DFT results

* Cd2Ge2Sb3P (space group No. 5): the RPA on a reaction (on r2SCAN's orbitals) RPA reaction energy for releasing solid Cd -0.21 eV per Cd atom